Simulation summary

h-BN in P6₃/mmc, boron vacancy (V_B), at the measured lattice, charge 0, spin 1/2, about C2v symmetry, nucleus: N with 3 B at 1.44 to 1.45 Å, 2.38 Å from the atom with the most spin, mean of 4 alike by PBEsol on HSE06 geometries (remark: may be spin-contaminated) → isotropic part of the nitrogen-14 hyperfine tensor 10.3 MHz, axial part b of the ¹⁴N hyperfine interaction (A∥ = a_iso + 2b) 2.76 MHz, atomic spin population (Voronoi partitioning) 0.043 electrons
wurtzite AlN in P6₃mc, complex formed by a magnesium atom occupying an aluminum lattice site and a zinc atom occupying an aluminum lattice site (Mg_Al–Zn_Al), charge +1, spin 3/2, about C1 symmetry, nucleus: N with 2 Al at 1.87 Å, 1 Zn at 2.00 Å and 1 Mg at 2.04 Å, 3.31 Å from the atom with the most spin by r2SCAN on HSE06 geometries (remark: the ground state is unsure; in a test radical the isotropic part was over 25% off the all-electron value) → isotropic part of the nitrogen-14 hyperfine tensor 9.45 MHz, axial part b of the ¹⁴N hyperfine interaction (A∥ = a_iso + 2b) 7.63 MHz
wurtzite GaN, complex formed by an arsenic atom occupying a nitrogen lattice site and an arsenic atom occupying a nitrogen lattice site (As_N–As_N), charge +1, spin 1/2, about Cs symmetry, nucleus: N with 4 Ga at 1.92 to 1.96 Å, 3.32 Å from the atom with the most spin, mean of 2 alike by r2SCAN on HSE06 geometries (remark: in a test radical the isotropic part was over 25% off the all-electron value) → isotropic part of the nitrogen-14 hyperfine tensor 12.1 MHz, axial part b of the ¹⁴N hyperfine interaction (A∥ = a_iso + 2b) 3.17 MHz